We ran r²SCAN on Pb2MgReO6 (Fm-3m) and found that its Pb 6s orbital occupancy per atom is 1.9, its Pb 6s-band center vs. E_F (occupied states) is -7.89 eV, its Pb 6p orbital occupancy per atom is 0.9, its Pb 6p-band center vs. E_F (occupied states) is -5.34 eV, its Re 5d orbital occupancy per atom is 4.0 and its Re 5d-band center vs. E_F (occupied states) is -6.30 eV. We ran r²SCAN on Co3Si (P63/mmc) and found that its mean Co spin moment together with the spin it induces in its surroundings is 1.31 Bohr magnetons. When Sc12TiIn3 (P4/mmm) is calculated with r²SCAN, the saturation magnetic polarisation J_s is 0.10 T and the DOS spin polarization at E_F is 73 %. We ran r²SCAN on YAgIn2 (I4/mmm) and found that its K_0 is 69 GPa. We ran r2SCAN shifted to the HSE06 gap on Cs3KTc2O8 (C2/m) and found that its long-wavelength limit of the optical refractive index n_∞ is 1.84, its clamped-ion dielectric permittivity ε(∞) is 3.40, its refractive index at a wavelength of 589 nm is 1.59, its double refraction at long wavelengths is 0.026, its optical birefringence at 589 nm is 0.324 and its direct optical absorption onset E_onset at 1 μm⁻¹ is 1.65 eV. When MnGeON (P4/nmm) is calculated with r2SCAN+rVV10, the log-log slope of magnetic moment versus volume is 0.13 and the inverse volume compressibility is 32.7 GPa. We ran r2SCAN+rVV10 on Ba3CeZrS6 (R-3c) and found that its shortest Zr–S bond length is 2.61 Å, its shortest Ce–S bond length is 2.86 Å and its shortest Ba–S bond length is 3.14 Å. We ran HSE on CeEuN2 (R-3m) and found that its calculated band-gap energy is 0.00 eV. When Cu2WSe4 (P-42m) is calculated with r2SCAN+rVV10 shifted to the HSE06 gap, the refractive index perpendicular to the c axis at 589 nm is 3.29 and the c-axis refractive index at 589 nm is 3.01. We ran r²SCAN on Zr6RhSb2 (P-62m) and found that its plasma frequency is 3.33 eV, its root mean square (RMS) electron velocity on the Fermi surface is 3.88 ×10⁵ m/s, its ρ_0λ product is 17.5 ×10⁻¹⁶ Ω m², its ħω_p,min is 2.06 eV, its largest principal plasma frequency is 4.99 eV and its resistivity–mean free path product along the best axis is 8.14 ×10⁻¹⁶ Ω m². When Mn2Pd6B (Fm-3m) is calculated with r2SCAN with spin–orbit coupling, the orbital moment μ_L of Mn for spins parallel to the a axis is 0.005 Bohr magnetons and the orbital moment μ_L of Pd for spins parallel to the a axis is 0.004 Bohr magnetons. We ran r²SCAN on Na3PaZr2Se6 (P-1) and found that its absolute local spin moment on Pa including SOC is 0.86 Bohr magnetons and its absolute local spin moment on Zr including SOC is 0.54 Bohr magnetons. When Co6Si2B (P-62m) is calculated with r²SCAN (remark: metallic, and in good metals electrons carry most of the heat), the bulk-to-shear modulus ratio is 2.29, the longitudinal wave velocity is 6.85 km s⁻¹, the transverse acoustic velocity is 3.60 km s⁻¹, the v_m is 4.03 km s⁻¹, the θ_D is 555 K and the amorphous limit of the lattice thermal conductivity is 1.7 W/m-K. When NbFeAs (F-43m) is calculated with r²SCAN, the average partial charge on niobium by Bader partitioning is 1.21 e, the average partial charge on iron by Bader partitioning is -0.43 e and the average partial charge on arsenic by Bader partitioning is -0.78 e. When CrMnIrGa (F-43m) is calculated with r²SCAN, the net spin moment is 0.26 μB per atom. When ErFe4Ge2 (Pnnm) is calculated with r²SCAN, the enthalpy of formation is -0.30 eV per atom.